Compound; Space group; Method; Density ρ [g/cm³]; Energy above the lowest-energy combination of other phases [meV atom⁻¹]; Electronic DOS g(E_F) [per eV per atom]
TmCu₂Ge₂; I4/mmm, no. 139; DFT (r2SCAN); 9.00; -12; 0.19